Simulation summary

Compound; Symmetry; System; Method; Remark; Result
LaPt; Fm-3m, cubic; (110) face, thickness t = 4.2 Å; DFT (PBEsol); -; work function 3.32 eV
YCo4Sn2Ge4; I-42m, tetragonal; -; BEEF-vdW; -; density of states within about 0.4 eV of the Fermi level 0.508 states/eV per atom
Li2NiCuO4; P2/m, monoclinic; -; HSEsol; -; density of states within about 0.4 eV of the Fermi level 0.109 states/eV per atom
AuSn4Sb3; Pmn21; -; PET-MAD-S 1.6 (machine-learned potential); -; bulk modulus 39 GPa
Bi3SbO2S4; Cm, monoclinic; -; HSE06 hybrid DFT; -; calculated band gap 2.02 eV
YO; R-3m, rhombohedral; -; r2SCAN+rVV10; -; calculated band gap 0.00 eV
Cs2KRhF6; Fm-3m; (110) surface, 9.6 Å film; DFT (PBEsol); -; surface energy 0.36 J/m2
HfNi6Ge6; P6/mmm, hexagonal; (10-11) face, thickness t = 11.4 Å; r2SCAN meta-GGA; -; work function 4.81 eV
BaZnIn4; Cmcm, orthorhombic; -; PET-OMAD-S (machine-learned potential); -; volume 25.9 Å³/atom
V3Mo; Immm; -; r2SCAN meta-GGA; -; "lattice constant a 3.028 Å; lattice constant b 4.283 Å; lattice constant c 8.523 Å; density 7.476 g/cm³; mean distance to the nearest neighbour 2.588 Å; shortest distance between two atoms 2.577 Å"
MgCd3Pt6Si2; R3m, rhombohedral; -; N12; doubtful: the average over energy may be far from the value at the Fermi level itself, and can even change the other way; density of states within about 0.4 eV of the Fermi level 0.271 states/eV per atom
double perovskite NaMgLaWO6; C2/m, monoclinic; Sr_Na defect, sublattice concentration 1/4; r2SCAN+D3(BJ); -; "net spin moment of the cell 1 μB; largest spin moment on one atom 0.173 μB"
TiIr2; Cmmm, orthorhombic; (010) face, thickness t = 17.7 Å; optB88-vdW; -; density of states within about 0.2 eV of the Fermi level 0.742 states/eV per atom
Ca2WO5; C2; -; SevenNet-0 (machine-learned potential); doubtful: it relaxed to a cell whose proportions differ from the given one's by over 8%; bulk modulus 87 GPa
GaAl4B3P8; Cm, monoclinic; Ga_i⁰ defect, pure-element reservoirs, 32-atom supercell; r2SCAN+rVV10; -; defect formation energy 3.32 eV
NaC2O2; P21/c; neutral C vacancy (site 1 of 2), 40-atom cell, from the pure elements; MACE-MPA-0 (machine-learned potential); -; defect formation energy 0.89 eV
Hf4GaGeC2; P-6m2, hexagonal; Y_Hf defect (site 2 of 2), sublattice concentration 1/16; r2SCAN meta-GGA; -; density of states within about 0.4 eV of the Fermi level 0.296 states/eV per atom
HfCuSn; P31m, trigonal; Zn_Cu defect, sublattice concentration 1/9; HSE06 hybrid DFT; -; density of states within about 0.4 eV of the Fermi level 0.355 states/eV per atom
Au3Al; Fmmm, orthorhombic; -; LAK; -; calculated band gap 0.00 eV
Mg7Au2In; I4/mmm, tetragonal; Mg_Au⁰ defect, pure-element reservoirs, 50-atom supercell; PET-OMat-S (machine-learned potential); -; defect formation energy 2.31 eV
SrMg4Zn; Pmma, orthorhombic; V_Mg⁰ defect (next to 8 Mg, 2 Sr and 2 Zn), pure-element reservoirs, 24-atom supercell; r2SCAN meta-GGA; -; defect formation energy 0.93 eV
GaAl5P6; P31m, trigonal; -; HSE06@PBE; -; "calculated widest gap near the Fermi level 2.575 eV; calculated gap between filled and empty levels 2.575 eV"
Cs2CaClI3; Immm, orthorhombic; (010) face, thickness t = 6.0 Å; HSEsol; -; calculated band gap 5.01 eV
SnGe2Se2Te; Cmc2_1, orthorhombic; (110) face, thickness t = 11.4 Å; DFT (PBEsol); -; surface energy 0.16 J/m2